DFT results

Sr2RhPtSi2 (P-4m2) by r2SCAN -> cell volume per atom 24.7 Å3/atom
URuGa5 (P4/mmm), +1.6% [001] uniaxial strain by PBEsol -> cell volume per atom 17.6 Å3/atom
Sc2In2Al3N7 (Cm), -0.8% [010] uniaxial strain by PBEsol (remark: doubtful) -> harmonic average of the effective mass of holes over crystal directions 1.077 m0
CuPt-ordered InGaAs2 by GW (G0W0 from HSE06) -> calculated minimum vertical band gap 0.707 eV, median energy of optical excitations 4.522 eV [measured: Ga0.5In0.5As (alloy, F-43m): band gap 0.81 eV]
Ta4Ni (I4/m) by r2SCAN -> lattice constant a 7.097 Å, c-axis length 3.309 Å, calculated density 15.59 g/cm³, mean nearest-neighbor separation 2.750 Å
Ba3Nb2O8 (R-3m), constrained to the Sr3Nb2O8 lattice by HSE06 -> mean nearest-neighbor separation 1.968 Å, first-shell ⟨d⟩ at the Ba site 2.580 Å
Ru5NiSi6 (C2/m), +2% [010] uniaxial strain by vdW-DF-cx -> average DOS within approximately ±0.4 eV of the Fermi level 0.427 states/eV per atom
Ge2STe3 (P-3m1), constrained to the Hf2STe3 lattice by LDA -> calculated band gap 0.00 eV